{"formula": "wurtzite ZnO", "sg": "P6_3mc", "case": "Cu-on-Zn substitution neighboring a F-on-O substitution (CuZn–FO), charge +1, spin 1/2, about Cs symmetry, nucleus: Zn with 4 O at 1.96 to 2.00 Å, 3.1 Å from the atom with the most spin, mean of 2 alike", "xc": "DD-PBE0 on HSE06 geometries", "remark": "the isotropic part lacks core polarization", "isotropic hyperfine coupling constant of ⁶⁷Zn [MHz]": -1.77, "⁶⁷Zn anisotropic hyperfine constant b (A∥ = a + 2b) [MHz]": -0.22}
{"formula": "Pt", "sg": "Fm-3m", "case": "O interstitial (O_i), energetically favored site, oxygen surrounded by 4 Pt, supplied by H2O decomposition giving off H2", "xc": "r²SCAN", "remark": "this method missed its lab check on heats of solution; run without spin, though r2SCAN would give the crystal moments", "E_sol (no ZPE) [eV]": 3.94, "solution energy E_sol including zero-point energy [eV]": 3.74}
{"formula": "4H-SiC (P63mc) with B on 6.25% of the Si sites (3.0×10²¹ cm⁻³)", "case": "periodic array of neutral dopants, site beside 4 C (hexagonal), at the undoped r2SCAN lattice, site symmetry 3m, no spin-orbit coupling", "xc": "r²SCAN", "remark": "not checked against measurements; another form is close in energy, and other methods may prefer it; the Fermi level is uncertain", "penetration of the Fermi level into the valence band [eV]": 0.345, "height of the conduction-band minimum (CBM) above the Fermi energy [eV]": 2.871}
{"formula": "hexagonal GaN", "case": "Mg-on-Ga substitution neighboring an O-on-N substitution (MgGa–ON), minimum-energy configuration at every charge state", "xc": "HSE", "remark": "not checked against measurements", "change in defect formation energy at -1.5% volumetric strain under hydrostatic deformation, charge state 0 [meV]": 44, "change in defect formation energy at +1.5% volumetric strain under hydrostatic deformation, charge state 0 [meV]": -45, "formation enthalpy change of the defect in charge state 0 with -2% equibiaxial strain in the (001) plane [meV]": 102, "formation enthalpy change of the defect in charge state 0 with +2% equibiaxial strain in the (001) plane [meV]": -134, "E_form(ε = -1%) − E_form(ε = 0), uniaxial σ ∥ [100], q = 0, lowest-energy orientation [meV]": 17, "E_form(ε = +1%) − E_form(ε = 0), uniaxial σ ∥ [100], q = 0, lowest-energy orientation [meV]": -23}